{"formula": "half-Heusler TaRuSb", "xc": "DFT (r2SCAN)", "maximum thickness-shear mode (TSM) coupling k² [%]": 6.0, "maximum e31,f [C/m²]": 1.38, "(e31,f²/ε)_max [GPa]": 7.1}